First-principles data

formula	system	method	remark	result
N2H4* → NH2NH* + H* on Mo(110) precovered with 7.1 NH/nm²	1.12 nm² cell	rev-vdW-DF2	this method missed its lab check on clean surfaces' barriers; the layer has a lower arrangement that the search missed; the layer rearranges into a higher form than its reference, and a lower one may exist; the search may have missed a lower arrangement of the layer	Ea from the adsorbed reactant 0.60 eV; ΔΔE_TS (covered − clean, each vs. gas phase) 0.70 eV
elementary step SiHI* + * → SiI* + H* on CoSi2(111) with Si termination	-	RPBE//rev-vdW-DF2	-	Ea from the adsorbed reactant 0.86 eV
the reaction HCO* → CH* + O* on Si-terminated PtSi(011) (axes b < a < c)	-	RPBE//rev-vdW-DF2	-	Ea from the adsorbed reactant 1.26 eV
the reaction RuH(PF3)2* → Ru(PF3)2* + H* on Ru(0001)	-	r2SCAN+rVV10//rev-vdW-DF2	the same calculation in rev-vdW-DF2 missed its lab check; a bond is so stretched that an adsorbate may be little more than its pieces; a ligand is bound by another atom than usual	Ea from the adsorbed reactant 0.37 eV
loss of one H atom from adsorbed C2H5 to the Al/Rh-terminated RhAl(110) surface, leaving CH3CH* and H*	-	rev-vdW-DF2	this method missed its lab check	Ea from the adsorbed reactant 0.55 eV
Mo(NH)Cl* → Mo(NH)* + Cl* on the Mo/N-terminated β-Mo2N(001) surface	-	RPBE//rev-vdW-DF2	-	Ea from the adsorbed reactant 1.15 eV
F-transfer step from adsorbed CF3C(O)O to the Rh(211) surface, CF3C(O)O* → CF2C(O)O* + F*	-	r2SCAN+rVV10//rev-vdW-DF2	the same calculation in rev-vdW-DF2 missed its lab check; the energy of spin polarization is rev-vdW-DF2's; the slab's lower magnetic state isn't used	Ea from the adsorbed reactant 1.40 eV
Al(CH2CHCH2)* → Al* + CH2CHCH2* on the Al/Ir-terminated IrAl(110) surface	-	r2SCAN+rVV10//rev-vdW-DF2	the same calculation in rev-vdW-DF2 missed its lab check	Ea from the adsorbed reactant 0.74 eV
the reaction CH3CH2CH2C* → CH2CH2CH2C* + H* on Ir(211)	-	r2SCAN+rVV10//rev-vdW-DF2	the same calculation in rev-vdW-DF2 missed its lab check	Ea from the adsorbed reactant 0.22 eV
reaction Ni(dmap)* → Ni(CH3N(CH3)CH2C(CH3)O)* + H* on Ni/Si-terminated NiSi(010) (axes b < a < c)	dmap: 1-dimethylamino-2-propoxide	optB88-vdW//rev-vdW-DF2	the same calculation in rev-vdW-DF2 missed its lab check; the barrier may be too low, as DFT didn't follow the whole path	Ea from the adsorbed reactant 1.52 eV
Cu(111): SiH3OC(CH3)(CHC(CH3)(O))* -> SiH2OC(CH3)(CHC(CH3)(O))* + H*	-	rev-vdW-DF2	this method missed its lab check; a lower, chelated state may have been missed; it probably has a faster way to split	Ea from the adsorbed reactant 0.01 eV
dissociation of adsorbed Ta(NH3)Cl4 to adsorbed TaCl4 and NH3 on N-terminated ε-TaN(10-11)	-	r2SCAN+rVV10//rev-vdW-DF2	the same calculation in rev-vdW-DF2 missed its lab check	Ea from the adsorbed reactant 1.10 eV
splitting of surface-bound SiI2OC(CH3)(CHC(CH3)(O)) into surface-bound acac and SiI2 fragments on the RuSi(110) slab (structure type CsCl) terminated by Ru and Si	acac: acetylacetonate	optB88-vdW//rev-vdW-DF2	the same calculation in rev-vdW-DF2 missed its lab check	Ea from the adsorbed reactant 0.94 eV
elementary step CH3O* + * → CH3* + O* on Al3Ta(110) with Al termination	-	r2SCAN+rVV10//rev-vdW-DF2	the same calculation in rev-vdW-DF2 missed its lab check; a structure isn't fully relaxed	Ea from the adsorbed reactant 1.52 eV
the reaction SiFCH3* → SiCH3* + F* on Si-terminated MnP-type RhSi(011) (axes b < a < c)	-	rev-vdW-DF2	this method missed its lab check	Ea from the adsorbed reactant 0.38 eV
reaction Ti(N(CH3)2)2* → Ti(CH3NCH2)(N(CH3)2)* + H* on Al-terminated Al3Ti(110)	-	rev-vdW-DF2	this method missed its lab check; the barrier may be too low, as DFT didn't follow the whole path	Ea from the adsorbed reactant 0.44 eV
dissociation of adsorbed CpH into adsorbed Cp and H on the Si-terminated TaSi2(10-12) surface	-	r2SCAN+rVV10//rev-vdW-DF2	the same calculation in rev-vdW-DF2 missed its lab check; a much lower path may exist	Ea from the adsorbed reactant 1.18 eV; energy of the activated complex relative to the reactant in the gas phase -0.34 eV
CHCHCH(a) → CHCHC(a) + H(a) on the Si-terminated (111) face of TiSi2, Strukturbericht C54	-	rev-vdW-DF2	this method missed its lab check	Ea from the adsorbed reactant 1.42 eV
the reaction W(C2H5)F3* → WF3* + C2H5* on W(110)	-	optB88-vdW//rev-vdW-DF2	the same calculation in rev-vdW-DF2 missed its lab check	Ea from the adsorbed reactant 0.55 eV
the reaction CH2OH* → CHOH* + H* on Si-terminated hexagonal MoSi2(10-11)	-	optB88-vdW//rev-vdW-DF2	the same calculation in rev-vdW-DF2 missed its lab check; the surface itself rearranges	Ea from the adsorbed reactant 1.05 eV
reaction Ni(EtCp)* → Ni* + (EtCp)* on Ni-terminated δ-Ni2Si(100) (axes b < a < c)	-	r2SCAN+rVV10//rev-vdW-DF2	the same calculation in rev-vdW-DF2 missed its lab check	Ea from the adsorbed reactant 0.97 eV
reaction MoCp2* → Mo(cyclo[CCHCHCHCH])(Cp)* + H* on Si-terminated Mo3Si(110)	-	RPBE//rev-vdW-DF2	-	Ea from the adsorbed reactant 0.19 eV
the reaction C2H4* → 2 CH2* on Al/Ni-terminated NiAl(110)	-	rev-vdW-DF2	this method missed its lab check	Ea from the adsorbed reactant 1.31 eV; energy of the activated complex relative to the reactant in the gas phase 0.82 eV